* HfNb7N8 (Cmmm, orthorhombic): PET-OMAD-S (machine-learned potential) atomic volume 10.6 Å³ per atom